Calculated properties

rhombohedral YSiTe₃ (R3̄); DD-RSH-CAM with spin-orbit coupling; computed excess of the least direct gap over the band gap by DD-RSH-CAM 0.35 eV
monoclinic Tl₃In₅S₈ (Cc); DD-RSH-CAM with spin-orbit coupling; computed excess of the least direct gap over the band gap by DD-RSH-CAM 0.00 eV
tetragonal MgP₂ (P4₁2₁2); DD-RSH-CAM; computed excess of the least direct gap over the band gap by DD-RSH-CAM 0.08 eV
monoclinic GeSeS (P2₁/c); DD-RSH-CAM with spin-orbit coupling; computed excess of the least direct gap over the band gap by DD-RSH-CAM 0.00 eV
B2AsP (I-42d); DD-RSH-CAM with spin-orbit coupling; computed excess of the least direct gap over the band gap by DD-RSH-CAM 0.19 eV
monoclinic CdAl₃SiP₅ (P2₁); DD-RSH-CAM with spin-orbit coupling; computed excess of the least direct gap over the band gap by DD-RSH-CAM 0.02 eV
Hg3ZnS4 (I-42m); DD-RSH-CAM with spin-orbit coupling; computed excess of the least direct gap over the band gap by DD-RSH-CAM 0.00 eV
cubic BeWO₄ (F4̄3m); DD-RSH-CAM with spin-orbit coupling; computed excess of the least direct gap over the band gap by DD-RSH-CAM 0.31 eV
orthorhombic CsPbBr3 (Pnma); DD-RSH-CAM with spin-orbit coupling; computed excess of the least direct gap over the band gap by DD-RSH-CAM 0.00 eV
Li2Sr3CaY2Mg10N12 (C2/m); DD-RSH-CAM with spin-orbit coupling; computed excess of the least direct gap over the band gap by DD-RSH-CAM 0.02 eV
triclinic Zn₄Ti₃Ge₃O₁₆ (P1); DD-RSH-CAM with spin-orbit coupling; computed excess of the least direct gap over the band gap by DD-RSH-CAM 0.00 eV
Zn2Ge2AsP3 (C2); DD-RSH-CAM with spin-orbit coupling; computed excess of the least direct gap over the band gap by DD-RSH-CAM 0.13 eV
rhombohedral ScIn₃Se₆ (R3); DD-RSH-CAM with spin-orbit coupling; computed excess of the least direct gap over the band gap by DD-RSH-CAM 0.09 eV
orthorhombic Li₃Cu₂Al₅S₁₀ (Pna2₁); DD-RSH-CAM with spin-orbit coupling; computed excess of the least direct gap over the band gap by DD-RSH-CAM 0.00 eV
orthorhombic Rb₂HfGeO₅ (Cmcm); DD-RSH-CAM with spin-orbit coupling; computed excess of the least direct gap over the band gap by DD-RSH-CAM 0.12 eV
cubic Sr₃PbSe₃S (Pm3̄m); DD-RSH-CAM with spin-orbit coupling; computed excess of the least direct gap over the band gap by DD-RSH-CAM 0.00 eV